DFT results

r²SCAN+rVV10 run on ordered IrI2.5Br0.5 (space group No. 8) finished: energy of mixing ΔE_mix (reference states: IrI3 and IrBr3, both in space group C2/m) = 5.250 meV per atom